First-principles data

Formula & Space group & Case & Functional & Remark & Formation energy [eV per atom] & lab value \\
\hline
Ge2SnSi3N8 & Cm & - & PET-OMat-S (machine-learned potential) & - & -0.35 & - \\
ordered PdPtBr₃.₅Cl₀.₅ & - & atomically thin sheet & r²SCAN+D3(BJ)-ATM+SOC & doubtful: it includes the strain energy of another functional's geometry & -0.44 & - \\
BiSb5Se9 & - & sheet & optB88-vdW & - & -0.20 & - \\
HfZrTi2Si8 & Cm & - & r2SCAN meta-GGA & - & -0.57 & - \\
Lu₂VAsS₈ & #119 & - & r2SCAN meta-GGA & - & -1.14 & - \\
MnFePdNiPt₄ & #38 & - & MACE-MPA-0 (machine-learned potential) & - & -0.26 & - \\
TiNbN₂ & #141 & - & PET-MAD-S 1.6 (machine-learned potential) & - & -1.57 & - \\
GaAl5P6 & Pmm2 & - & DFT (PBEsol) & doubtful: it includes the strain energy of another functional's geometry & -0.57 & - \\
CaMgCuS3 & P-62m & - & BLYP & - & -1.20 & - \\
D019 Ti₃In & #194 & - & revPBE & doubtful: it includes the strain energy of another functional's geometry & -0.08 & - \\
ordered W₀.₅Mo₀.₅Te₂ & #12 & - & DFT (PBEsol) & doubtful: it includes the strain energy of another functional's geometry & -0.10 & - \\
SnPbSeTe & #119 & - & DFT-LDA & - & -0.36 & - \\
ordered BeZn₃S₃Te₀.₅Se₀.₅ & #6 & - & MS2 & doubtful: it includes the strain energy of another functional's geometry & -0.73 & - \\
Na3As-type Na₃P & - & - & DFT-LDA & - & -0.40 & formation enthalpy -32 kcal/mol (Na3As type) \\
scheelite-type HfGeO₄ & - & - & DFT (PBEsol) & - & -2.67 & - \\
PbSnO₂ & #51 & - & vdW-DF-cx & doubtful: it includes the strain energy of another functional's geometry & -1.28 & - \\
ilmenite-type ZnSnO₃ & - & - & PBE+D3 & - & -1.57 & - \\
Ni2CuAl3 & Cmmm & - & MACE-MPA-0 (machine-learned potential) & - & -0.51 & - \\
γ-InSe & R3m & sheet, 1 layer & r²SCAN+D3(BJ) & doubtful: it includes the strain energy of another functional's geometry & -0.61 & - \\
rutile SnO₂ & #136 & - & r2SCAN meta-GGA & doubtful: it includes the strain energy of another functional's geometry & -1.96 & formation enthalpy -580.7 kJ/mol (tetragonal, 298 K) \\
SrHfNb₂O₈ & #8 & - & SevenNet-0+D3(BJ) (machine-learned potential) & - & -2.91 & - \\
La₆YLuO₁₂ & #148 & - & revTPSS & doubtful: it includes the strain energy of another functional's geometry & -3.48 & - \\
Ga4SeS3 & Cm & - & SevenNet-0+D3(BJ) (machine-learned potential) & - & -0.68 & - \\
SnSi3 & P3m1 & - & PW91 & doubtful: it includes the strain energy of another functional's geometry & 0.17 & - \\
IrPd₂Ni₅Si₈ & #6 & - & MACE-MPA-0 (machine-learned potential) & - & -0.53 & - \\
HfSc₃Ga₂Al₂ & #12 & - & DFT (PBE) & - & -0.46 & - \\
ordered Sn₀.₂₅Ge₀.₅Si₀.₂₅O₂ & #3 & - & SevenNet-0 (machine-learned potential) & - & -1.81 & - \\
GeHf2N4 & P21/m & - & DFT (PBEsol) & doubtful & -1.11 & - \\
Ag2PbGeS4 & Aem2 & - & DFT (PBEsol) & - & -0.19 & Ag2PbGeS4 (phase not stated): formation enthalpy -303.6 kJ/mol (298 K, saturated solid solution based on the compound, extrapolated from 240-290 C, EMF) \\
Ge₂SiP₃ & #8 & - & SevenNet-l3i5+D3(BJ) (machine-learned potential) & - & -0.05 & - \\
Ta2Nb4O15 & Cm & - & LAK & doubtful: it includes the strain energy of another functional's geometry & -3.03 & - \\
ordered GeS₀.₅Te₀.₅ & #8 & - & DFT (PBE) & - & -0.15 & - \\